Simulation summary

MoC (molybdenum monocarbide) [P-6m2], Ga impurity, rich limits from the elemental reference phases or the onset of spontaneous vacancy formation, neglecting secondary compound phases
functional: RPBE on r2SCAN geometries
remark: the same calculation in r2SCAN missed its lab check; this route is in doubt
Mo-rich equilibrium activation enthalpy of diffusion via V_Mo, with its most stable site as the zero of energy: 7.73 eV
equilibrium E<sub>a</sub> for Mo-vacancy-assisted diffusion from the ground-state site, C-rich: 7.36 eV

Mo<sub>3</sub>Si (trimolybdenum silicide) [Pm-3n], Bi impurity, rich limits from the elemental reference phases or the onset of spontaneous vacancy formation, neglecting secondary compound phases
functional: RPBE on r2SCAN geometries
remark: the same calculation in r2SCAN missed its lab check; this route is in doubt
Mo-rich equilibrium activation enthalpy of diffusion via V_Mo, with its most stable site as the zero of energy: 5.78 eV
equilibrium E<sub>a</sub> for Mo-vacancy-assisted diffusion from the ground-state site, Si-rich: 3.74 eV

MoSi<sub>2</sub> (molybdenum disilicide) [I4/mmm], Zr impurity, rich limits from the elemental reference phases or the onset of spontaneous vacancy formation, neglecting secondary compound phases
functional: RPBE on r2SCAN geometries
remark: the same calculation in r2SCAN missed its lab check; may not be converged with the cell's size; this route is in doubt
Mo-rich equilibrium activation enthalpy of diffusion via V_Mo, with its most stable site as the zero of energy: 9.13 eV
equilibrium E<sub>a</sub> for Mo-vacancy-assisted diffusion from the ground-state site, Si-rich: 7.75 eV

MoP [P-6m2], dissolved Os, rich limits set by the pure elements or spontaneous vacancies, ignoring other compounds
functional: DFT-r2SCAN
remark: this method missed its lab check; this route is in doubt
Mo-rich equilibrium activation enthalpy of diffusion via V_Mo, with its most stable site as the zero of energy: 6.03 eV
equilibrium E<sub>a</sub> for P-vacancy-assisted diffusion from the ground-state site, Mo-rich: 5.22 eV
equilibrium E<sub>a</sub> for Mo-vacancy-assisted diffusion from the ground-state site, P-rich: 4.62 eV
P-rich equilibrium activation enthalpy of diffusion via V_P, with its most stable site as the zero of energy: 9.46 eV